Task: estimate the HSE06 result for zirconium at the calcium position (Zr$_{\mathrm{Ca}}$) in Ni$_{2}$YCaAs$_{2}$ [P$\bar{3}$m1, trigonal] (1 in 4).
Answer: density of states within about 0.4 eV of the Fermi level 0.233 states/eV per atom

Q: What does PBEsol give for AlGaS2Se [Cm]?
A: The theoretical band gap is 0.9 eV.

Q: What does r2SCAN+SOC give for Ti4AuGaC2 [P-6m2]?
A: The density of states within about 0.2 eV of the Fermi level is 0.612 states/eV per atom.

Task: estimate the r2SCAN result for PbSiGe$_{6}$ [I$\bar{4}$, tetragonal].
Answer: volume 24 Å³ per atom

Q: What does r2SCAN give for the (101) surface of FeCr$_{4}$Nb$_{5}$ [P4/mmm, tetragonal] (6.0 Å film)?
A: The mean distance to the nearest neighbour is 2.621 Å, the distance between the film's outermost nuclei is 5.856 Å and the shortest distance between two atoms is 2.525 Å.

Q: What does r2SCAN+SOC give for the (100) surface of Zn$_{2}$Ir$_{2}$B [P4/mbm, tetragonal] (8.5 Å film)?
A: The work function is 4.3 eV.

Q: What does LDA give for Pd substituting for Pt in NaPt3O4 [Pm-3n] (1 in 12) (remark: doubtful: it includes the strain energy of another functional's geometry)?
A: The substitution energy is -0.1 eV.

Q: What does PBEsol give for a neutral phosphorus vacancy (V$_{\mathrm{P}}$) (site 1 of 2) in Au$_{2}$KCs$_{3}$P$_{2}$ [Pm, monoclinic] (32-atom cell) (remark: doubtful)?
A: The net spin moment of the cell is 0.250 μB and the largest spin moment on one atom is 0.011 μB.